Computed values

As [Pm-3m] by DFT-LDA (remark: doubtful) => Fermi-surface average of vF 16.14 10⁵ m/s
WO2Cl [P4/mmm], +1.6% biaxial strain in the (001) plane by DFT (r2SCAN) => Fermi-surface average of vF 6.607 10⁵ m/s